intermetallic PaIr2Ga (space group #194) | DFT-PBEsol | average volume per atom 17.8 A^3/atom